1. PtCdF6 (R-3m): PBE CBM effective mass 1.57 mₑ